We ran r²SCAN on glassy Si₂₁.₄B₈.₂Y₆.₁O₆₄.₃ (remark: a learned potential made the glass) and found that its static dielectric constant is 5.60.